* gas-phase reaction MoI4 + NH3 → MoI3(NH2) + HI: transition-state theory on ωB97M-V//PBE0-D3(BJ) (remark: not checked against measurements; the barrier from the reactants' complex may be much higher) log10 of the rate per molecule in s⁻¹ under 100 Pa of the co-reactant (200 °C) -4.9, log10 of the rate per molecule in s⁻¹ under 100 Pa of the co-reactant (300 °C) -3.4, log10 of the rate per molecule in s⁻¹ under 100 Pa of the co-reactant (400 °C) -2.4
* gas-phase reaction SiH2(NHtBu)2 + HF → SiHF(NHtBu)2 + H2: transition-state theory on PBE0-D3(BJ) (remark: not checked against measurements; the barrier from the reactants' complex may be much higher) log10 of the rate per molecule in s⁻¹ under 100 Pa of the co-reactant (200 °C) -8.6, log10 of the rate per molecule in s⁻¹ under 100 Pa of the co-reactant (300 °C) -6.7, log10 of the rate per molecule in s⁻¹ under 100 Pa of the co-reactant (400 °C) -5.3
* gas-phase reaction As(OiPr)3 + NH3 → As(NH2)(OiPr)2 + iPrOH: transition-state theory on ωB97M-V//PBE0-D3(BJ) (remark: not checked against measurements; the barrier from the reactants' complex may be much higher) log10 of the rate per molecule in s⁻¹ under 100 Pa of the co-reactant (200 °C) -9.7, log10 of the rate per molecule in s⁻¹ under 100 Pa of the co-reactant (300 °C) -7.7, log10 of the rate per molecule in s⁻¹ under 100 Pa of the co-reactant (400 °C) -6.2
* gas-phase reaction Zr(OEt)4 + H2O → Zr(OH)(OEt)3 + EtOH: transition-state theory on r2SCAN-D4//PBE0-D3(BJ) (remark: not checked against measurements; the saddle lies below the separated products; the reactants first form a complex; the barrier from the reactants' complex may be much higher) log10 of the rate per molecule in s⁻¹ under 100 Pa of the co-reactant (200 °C) 3.8, log10 of the rate per molecule in s⁻¹ under 100 Pa of the co-reactant (300 °C) 3.5, log10 of the rate per molecule in s⁻¹ under 100 Pa of the co-reactant (400 °C) 3.3
* gas-phase reaction RuCp(dmpd) + NH3 → Ru(dmpd)(NH2) + CpH, dmpd: 2,4-dimethylpentadienyl: transition-state theory on r2SCAN-D4//PBE0-D3(BJ) (remark: not checked against measurements; the saddle lies below the separated products; the barrier from the reactants' complex may be much higher) log10 of the rate per molecule in s⁻¹ under 100 Pa of the co-reactant (200 °C) -15.6, log10 of the rate per molecule in s⁻¹ under 100 Pa of the co-reactant (300 °C) -12.0, log10 of the rate per molecule in s⁻¹ under 100 Pa of the co-reactant (400 °C) -9.9
* gas-phase reaction Rh(allyl)(CO)2 + NH3 → Rh(NH2)(CO)2 + propene: transition-state theory on r2SCAN-D4//PBE0-D3(BJ) (remark: not checked against measurements; the saddle lies below the separated products; the barrier from the reactants' complex may be much higher) log10 of the rate per molecule in s⁻¹ under 100 Pa of the co-reactant (200 °C) -3.7, log10 of the rate per molecule in s⁻¹ under 100 Pa of the co-reactant (300 °C) -2.6, log10 of the rate per molecule in s⁻¹ under 100 Pa of the co-reactant (400 °C) -1.9
* gas-phase reaction SiMe3(OEt) + HF → SiMe3F + EtOH: transition-state theory on ωB97M-V//PBE0-D3(BJ) (remark: not checked against measurements; the barrier from the reactants' complex may be much higher) log10 of the rate per molecule in s⁻¹ under 100 Pa of the co-reactant (200 °C) -5.2, log10 of the rate per molecule in s⁻¹ under 100 Pa of the co-reactant (300 °C) -3.9, log10 of the rate per molecule in s⁻¹ under 100 Pa of the co-reactant (400 °C) -3.0
* gas-phase reaction TiCl4 + H2S → TiCl3(SH) + HCl: transition-state theory on ωB97M(2)//PBE0-D3(BJ) (remark: not checked against measurements; the barrier from the reactants' complex may be much higher) log10 of the rate per molecule in s⁻¹ under 100 Pa of the co-reactant (200 °C) -7.0, log10 of the rate per molecule in s⁻¹ under 100 Pa of the co-reactant (300 °C) -5.2, log10 of the rate per molecule in s⁻¹ under 100 Pa of the co-reactant (400 °C) -3.9
* gas-phase reaction MoCl6 + NH3 → MoCl5(NH2) + HCl: transition-state theory on ωB97M-V//PBE0-D3(BJ) (remark: not checked against measurements; the barrier from the reactants' complex may be much higher) log10 of the rate per molecule in s⁻¹ under 100 Pa of the co-reactant (200 °C) -2.2, log10 of the rate per molecule in s⁻¹ under 100 Pa of the co-reactant (300 °C) -1.2, log10 of the rate per molecule in s⁻¹ under 100 Pa of the co-reactant (400 °C) -0.4
* gas-phase reaction TeI2 + NH3 → TeI(NH2) + HI: transition-state theory on ωB97M-V (remark: not checked against measurements; the saddle lies below the separated products; the barrier from the reactants' complex may be much higher) log10 of the rate per molecule in s⁻¹ under 100 Pa of the co-reactant (200 °C) -6.0, log10 of the rate per molecule in s⁻¹ under 100 Pa of the co-reactant (300 °C) -4.6, log10 of the rate per molecule in s⁻¹ under 100 Pa of the co-reactant (400 °C) -3.5
* gas-phase reaction SnMe(NMe2)3 + NH3 → SnMe(NH2)(NMe2)2 + HNMe2: transition-state theory on CCSD(T)//PBE0-D3(BJ) (remark: not checked against measurements; the barrier from the reactants' complex may be much higher) log10 of the rate per molecule in s⁻¹ under 100 Pa of the co-reactant (200 °C) -3.6, log10 of the rate per molecule in s⁻¹ under 100 Pa of the co-reactant (300 °C) -2.6, log10 of the rate per molecule in s⁻¹ under 100 Pa of the co-reactant (400 °C) -1.8
* gas-phase reaction BiH3 + NH3 → BiH2(NH2) + H2: transition-state theory on ωB97M-V//PBE0-D3(BJ) (remark: not checked against measurements; the barrier from the reactants' complex may be much higher) log10 of the rate per molecule in s⁻¹ under 100 Pa of the co-reactant (200 °C) -16.3, log10 of the rate per molecule in s⁻¹ under 100 Pa of the co-reactant (300 °C) -12.8, log10 of the rate per molecule in s⁻¹ under 100 Pa of the co-reactant (400 °C) -10.3
* the gas-phase reaction Te(NEtMe)2 + H2O → Te(NEtMe)(OH) + HNEtMe: transition-state theory on CCSD(T)//PBE0-D3(BJ) (remark: not checked against measurements; the barrier from the reactants' complex may be much higher) log10 of the rate per molecule in s⁻¹ under 100 Pa of the co-reactant (200 °C) -2.0, log10 of the rate per molecule in s⁻¹ under 100 Pa of the co-reactant (300 °C) -1.2, log10 of the rate per molecule in s⁻¹ under 100 Pa of the co-reactant (400 °C) -0.7
* gas-phase reaction Al(NEt2)3 + H2S → Al(NEt2)2(SH) + HNEt2: transition-state theory on ωB97M(2)//PBE0-D3(BJ) (remark: not checked against measurements; the reactants first form a complex; the barrier from the reactants' complex may be much higher) log10 of the rate per molecule in s⁻¹ under 100 Pa of the co-reactant (200 °C) 2.5, log10 of the rate per molecule in s⁻¹ under 100 Pa of the co-reactant (300 °C) 2.4, log10 of the rate per molecule in s⁻¹ under 100 Pa of the co-reactant (400 °C) 2.3
* gas-phase reaction SiMeCl3 + HF → SiMeFCl2 + HCl: transition-state theory on ωB97M-V//PBE0-D3(BJ) (remark: not checked against measurements; the barrier from the reactants' complex may be much higher) log10 of the rate per molecule in s⁻¹ under 100 Pa of the co-reactant (200 °C) -9.8, log10 of the rate per molecule in s⁻¹ under 100 Pa of the co-reactant (300 °C) -7.6, log10 of the rate per molecule in s⁻¹ under 100 Pa of the co-reactant (400 °C) -6.0
* the gas-phase reaction NbCl5 + SiH4 → NbHCl4 + SiH3Cl: transition-state theory on ωB97M-V//PBE0-D3(BJ) (remark: not checked against measurements) log10 of the rate per molecule in s⁻¹ under 100 Pa of the co-reactant (200 °C) -5.0, log10 of the rate per molecule in s⁻¹ under 100 Pa of the co-reactant (300 °C) -3.6, log10 of the rate per molecule in s⁻¹ under 100 Pa of the co-reactant (400 °C) -2.6